Simulation summary

Q: What does ωB97X-D3(BJ) give for the gas-phase protolysis PtH(CH3)2Cp + H2 → PtH2(CH3)Cp + CH4?
A: The newly formed Pt–H bond distance in product 1 is 1.54 angstrom, the first-product Mayer bond order for the newly created Pt–H bond is 0.88, the net atomic charge of Pt in the first product by Hirshfeld partitioning is 0.34 e, the H-C bond length in the second product (bond formed by the reaction) is 1.10 angstrom and the Mayer bond order between the newly bonded H and C atoms in the second product is 1.00.